Calculated properties

- antifluorite Rb2Se in Fm-3m: DFT-PBE formation energy -1.06 eV/atom
- IrPTe in P213: DFT-r2SCAN density 10.45 g/cm³, cohesive energy 4.84 eV/atom
- samarium terbium manganese oxide SmTbMn2O6 in P21/m: r2SCAN+U+rVV10 density 7.43 g/cm³, energy above competing phases 2 meV/atom
- NaCrGe2O6 pyroxene: DFT-r2SCAN shear modulus 56 GPa, Young's modulus 141 GPa
- bismuth manganese oxide BiMnO4 in I41/amd: DFT-r2SCAN formation energy -1.48 eV/atom
- rubidium manganese vanadium oxide RbMnVO4 in P63: DFT-PBE volume 18.5 Å³/atom
- LiBiTe2 in P-3m1: rev-vdW-DF2 density 6.67 g/cm³, energy above competing phases 8 meV/atom
- manganese nickel copper silicide Mn4Ni3Cu3Si2 in P-6m2: DFT-r2SCAN density 7.21 g/cm³, energy above competing phases 13 meV/atom, cohesive energy 4.31 eV/atom, states at Fermi level 0.54 per eV per atom
- tantalum tungsten osmium telluride Ta4WOsTe2 in P4mm: r2SCAN+rVV10 formation energy -0.10 eV/atom
- intermetallic TiMnRh2 in Fm-3m, non-spin-polarized: DFT-r2SCAN formation energy 0.00 eV/atom
- thallium bismuth copper oxide TlBiCu2O4 in Imm2: r2SCAN+rVV10 formation energy -0.91 eV/atom
- stannite Cu2MnSnSe4: DFT-r2SCAN density 5.40 g/cm³, energy above competing phases 12 meV/atom, cohesive energy 3.54 eV/atom; vs expt.: density 5.42 g/cm³ (tetragonal, experimental density)
- cobalt technetium oxide CoTc2O8 in C2/c, element: Co: PBEsol+U+V (U and V by linear response) band gap by PBEsol+U+V 3.39 eV
- gold iridium fluoride AuIrF7 in Imma: DFT-PBE largest atomic moment 1.02 μB, magnetisation 0.00 T, size of the spin polarisation at Fermi level 0.0 %, lead of parallel spins over the best other order -22 meV per magnetic atom
- LaSn in Cmcm: DFT-PBE formation energy -0.81 eV/atom
- manganese tin sulfide Mn2SnS4 in Cmmm: DFT-HSE06 calculated band gap 1.44 eV